DFT results

intermetallic VNb2Mn3 in #123, cell parameters taken from TaNb2Mn3 / HSE06 (remark: without LO-TO splitting) / top optical phonon: 334 cm⁻¹